K2HfReO6 [P-6m2] was studied in r²SCAN+rVV10, where its formation enthalpy equals -2.41 eV/atom.
TlTaO3F2 [Cc] was studied in r²SCAN, without spin-orbit coupling, over all directions, where its average electron effective mass equals 0.70 m0.